We ran PET-OMat-S (machine-learned potential) on B₅N₃As₂ (R3m, #160) and found that its elastic constant C44 is 120.7 GPa.